DFT results

Mg3BN3 in P63/m
functional: PET-OMAD-S (machine-learned potential)
lowest optical phonon at the zone centre (negative if imaginary): 229.4 cm⁻¹
mean lattice thermal conductivity at 300 K: 13.90 W/(m K)
lattice thermal conductivity across the c axis at 300 K: 12.81 W/(m K)
lattice thermal conductivity along the c axis at 300 K: 16.08 W/(m K)
mean lattice thermal conductivity at 300 K with a single isotope of each element: 14.30 W/(m K)

monoclinic Ga2Se3, biaxially strained by +3% in the (010) plane
functional: r2SCAN meta-GGA
remark: without LO-TO splitting
top optical phonon: 277 cm-1

MgVO3 in Cmcm, +0.8% biaxial strain in the (100) plane
functional: HISS
lowest optical phonon at the zone centre (negative if imaginary): 109.6 cm⁻¹

Sn3NbS8 in P-3m1, No. 164
functional: HSE06+D3(BJ)
density of states within about 0.4 eV of the Fermi level: 0.254 states/eV per atom
highest zone-centre vibration of the computed cell: 356.9 cm⁻¹

SiSn in P63mc, -1% biaxial strain in the (0001) plane
functional: DSH
calculated smallest direct gap: 1.076 eV

Ga2InP2As in P1, No. 1
functional: r2SCAN meta-GGA
energy of formation: -0.4 eV/atom

Mg6CdZn in I4/mmm
functional: PET-OMat-S (machine-learned potential)
volume: 21 Å³/atom

Rh3Ru in Cmmm, No. 65
functional: PET-MAD-S 1.6 (machine-learned potential)
remark: without LO-TO splitting
top optical phonon: 233 cm-1

FePt2Ni in P4/mmm, +0.5% biaxial strain in the (001) plane
functional: HSE06 hybrid DFT
remark: without LO-TO splitting
top optical phonon: 244 cm-1

TiHf2Te6 in P-3m1, No. 164, biaxially strained by -2% in the (0001) plane
functional: HSE06+D3(BJ)
volume: 26 Å³/atom

ordered In0.4Ga0.6As0.2Sb0.8 in R3m, No. 160
functional: MGGAC
hole mass (harmonic mean over directions): 0.187 m_e

BaSrSi4 in F-43m
functional: GGA-PBEsol
longitudinal speed of sound in a polycrystal: 4.058 km/s
transverse speed of sound in a polycrystal: 2.545 km/s
elastic Debye temperature: 295.6 K

MnPd5 in Cmmm
functional: PBEsol+DMFT
largest lasting moment of a d shell in the paramagnet: 4.147 μB
largest instantaneous moment of a d shell: 4.221 μB

AuAgBaF6 in C2, No. 5
functional: vdW-DF3-opt1
volume: 17 Å³/atom

La3YPSbBi2 in Pm, No. 6
functional: PET-MAD-S 1.6 (machine-learned potential)
energy of formation: -1.4 eV/atom

CV2 in P-3m1, +2.4% uniaxial strain along [11-20]
functional: r2SCAN meta-GGA
lowest optical phonon at the zone centre (negative if imaginary): 241.3 cm⁻¹

Tl3TeI in C2/m, No. 12
functional: rVV10
transverse speed of sound in a polycrystal: 0.866 km/s
elastic Debye temperature: 85.81 K

Sn3TaS5TeSe2 in Pm, No. 6
functional: SOGGA
remark: doubtful: it includes the strain energy of another functional's geometry
energy of mixing from TaSn3S5Se3 and TaSn3S5Te3 in the Pm structure: 3.201 meV/atom

Ba2ScZrO6 in Fm-3m
functional: GGA-PBEsol
energy of formation: -3.1 eV/atom

ordered Cs0.5Rb0.5AlS2 in C2, No. 5, -2% uniaxial deformation along [010]
functional: MACE-MPA-0 (machine-learned potential)
volume: 31 Å³/atom

SnTe3 in P4/mmm
functional: r2SCAN meta-GGA
remark: doubtful: the k-mesh, or the interpolation on it, may be too coarse
density of states within about 0.2 eV of the Fermi level: 0.466 states/eV per atom
mean Fermi velocity: 10.27 10⁵ m/s

InGa5P6 in Pmm2
functional: PET-OMat-S (machine-learned potential)
elastic Debye temperature: 386.1 K

CdTiMg2 in P4/mmm, No. 123
functional: HSE06 hybrid DFT
remark: not the ground state
volume: 20 Å³/atom

ordered CdMnSe0.5Te1.5 in P3m1, No. 156
functional: r2SCAN meta-GGA
remark: not the ground state; without LO-TO splitting
top optical phonon: 200 cm-1